Calculated properties

- TaCo6Ge6 (tantalum cobalt germanide) (space group P6/mmm, #191): PBEsol lowest Γ-point phonon frequency excluding acoustic modes (imaginary reported as negative) -66.78 cm-1
- Pb2HgSnTe3Se (space group Pm): r²SCAN (remark: doubtful: the cell and its end members may not have kept one structure) enthalpy of mixing ΔH_mix from the P2/m end members Pb2HgSnTe4 and Pb2HgSnSe4 -15.78 meV/atom
- tristrontium diphosphide (Sr3P2) (space group P-3m1, #164), (10-10) face, 17.6 Å film: PBEsol mean NN distance 2.975 angstrom, film thickness (nucleus to nucleus) 16.07 angstrom, minimum nearest-neighbour distance 2.916 angstrom
- CaOBr (space group C2/m, #12): r²SCAN+D3(BJ) (remark: doubtful) average electron effective mass 1.28 m₀
- SrIrCoO6 (space group P312), (11-20) surface, 10.1 Å film: PBEsol workfunction 5.77 eV
- EuRu2As2 (europium ruthenium arsenide), (101)-cut slab, about 8 Å thick, with Sb for the outermost As: HSE06 workfunction 4.69 eV
- Ni7GaAs2 (space group I4/mmm), (100) surface, 3.6 Å film: r²SCAN+rVV10 (remark: doubtful: the cells may differ in a second way, such as a distortion that only some of them made, so their differences needn't come from the stated change) workfunction 4.70 eV
- RbAgO2 (rubidium silver oxide) (space group Cmcm, #63), (100) face, 11.6 Å film: HISS theoretical minimum direct band gap 3.420 eV